Computed values

- amorphous HfO2 with 6.7 F per nm², surface Hf atom (bonded to 5 O and F, and to F of the adsorbate; 3.2 Å below the adsorbate-free surface's top heavy atom; one of 2 alike) beside reacted XeF2 (split into Xe (with no bond to the surface) and 2 × F (on Hf)), coverage 0.84 per nm²: r²SCAN on r²SCAN+rVV10 geometries (remark: one small patch, and a learned potential made the glass; the surface is metastable, as it has a lower form; other products may be lower) ground-state Bader charge of Hf 2.70 e, final-state partial charge on Hf from Bader analysis, including the charge of the core hole 2.87 e, range of initial-state Hf 4f7/2 core-level shifts among like atoms (max − min) 0.29 eV